DFT results

With DFT (PBE), we obtain for ordered Mg0.5Zn0.5O (R-3m, #166) (-2.4% biaxial strain in (0001), no Poisson relaxation) (remark: without LO-TO splitting) a highest zone-center phonon of 554 cm-1.
With DFT (PBE), we obtain for ordered Hf0.5Zr0.5O2 (P-4m2, #115) ((001) biaxial strain, ε = -2.25%) (remark: without LO-TO splitting) a highest zone-center phonon of 688 cm-1.
Calculations on cubic Laves phase LaAl2 (Fd-3m, #227) with DFT (PBEsol) (remark: without LO-TO splitting) yield a highest zone-center phonon of 328 cm-1.
With rev-vdW-DF2, we obtain for HfI4 (P2/c, #13) (remark: without LO-TO splitting) a highest zone-center phonon of 193 cm-1.
Calculations on NbMnB (Fmmm, #69) with PET-OMat-S (machine-learned potential) (remark: without LO-TO splitting) yield a highest zone-center phonon of 651 cm-1.
With PET-OMat-S (machine-learned potential), we obtain for MgGeSi2As4 (I-4, #82) (remark: without LO-TO splitting) a highest zone-center phonon of 367 cm-1.
Calculations on ordered W0.5Mo0.5S0.5Se1.5 (Cm, #8) with PBE+D3(BJ) (remark: without LO-TO splitting) yield a highest zone-center phonon of 398 cm-1.
Calculations on Ta2O5 (Cmmm, #65) (+1% uniaxial strain parallel to [010]) with DFT (LDA) (remark: without LO-TO splitting) yield a highest zone-center phonon of 875 cm-1.